Q: What does SevenNet-0 (machine-learned potential) give for Ba₂SnZrO₆ (space group P4/mmm)?
A: The enthalpy of formation is -2.76 eV atom⁻¹.

Q: What does DFT-PBE give for HfTi (space group Pm-3m)?
A: The enthalpy of formation is 0.14 eV atom⁻¹.

Q: What does DFT-PBE give for In₃Al₂As₂Sb₃ (space group Imm2)?
A: The enthalpy of formation is -0.18 eV atom⁻¹.

Task: estimate the DFT (LDA) result for Au₂In (space group P6₃/mmc) (remark: doubtful: it includes the strain energy of another functional's geometry).
Answer: enthalpy of formation -0.06 eV atom⁻¹

Q: What does r2SCAN+rVV10 give for CdHgI4 (space group P-4m2)?
A: The enthalpy of formation is -0.76 eV atom⁻¹.

Q: What does PBE+U give for AgMnRhO₄ (space group Imma)?
A: The enthalpy of formation is -1.29 eV atom⁻¹.

Q: What does DFT-PBE give for BaSnZr2O6 (space group P4/mmm) (remark: doubtful: it includes the strain energy of another functional's geometry)?
A: The enthalpy of formation is -2.77 eV atom⁻¹.

Task: estimate the DFT (LDA) result for ZrTa2IrSi4 (space group Pm) (remark: doubtful: it includes the strain energy of another functional's geometry).
Answer: enthalpy of formation -0.51 eV atom⁻¹

Q: What does DFT-PBE give for Ge2BiAsTe5 (space group P3m1) (P3m1 order with 10% unlike pairs) (remark: doubtful: it includes the strain energy of another functional's geometry)?
A: The enthalpy of formation is -0.07 eV atom⁻¹.

Q: What does PET-OMat-S (machine-learned potential) give for Ti₂V₂Si₃Pd (space group Pm)?
A: The enthalpy of formation is -0.47 eV atom⁻¹.

Task: estimate the PET-OMAD-S (machine-learned potential) result for YSc₂AlN₄ (space group I-4m2).
Answer: enthalpy of formation -1.66 eV atom⁻¹

Q: What does DFT (LDA) give for SnSi₂ (space group P3m1)?
A: The enthalpy of formation is 0.16 eV atom⁻¹.

Task: estimate the SevenNet-0 (machine-learned potential) result for Y₂Zr₃Al₃ (space group Amm2).
Answer: enthalpy of formation -0.19 eV atom⁻¹

Q: What does DFT-PBE give for NbCo₆Ge₃Si₃ (space group P6mm) (remark: doubtful: it includes the strain energy of another functional's geometry)?
A: The enthalpy of formation is -0.35 eV atom⁻¹.

Q: What does DFT-PBEsol give for In2AlP2As (space group I-4m2)?
A: The enthalpy of formation is -0.30 eV atom⁻¹.

Task: estimate the PET-OMat-S (machine-learned potential) result for Fe₃Co₂Mn (space group Cmmm).
Answer: enthalpy of formation 0.01 eV atom⁻¹